compound; space group; system; theory; net magnetic moment [μB/atom]
rhombohedral NaGdSe2; R-3m; (0001)-plane biaxial strain: -2.4%, cell clamped out of plane; PBEsol0; 1.8